Computed values

compound	space group	case	theory	shortest S-Ni interatomic distance [Å]	shortest S-Si interatomic distance [Å]	S offset from the nearest ideal Ni position [Å]
Ni3Si	Pm-3m	interstitial S, most stable site, S next to 6 Ni and 2 Si	r²SCAN	1.99	2.29	1.32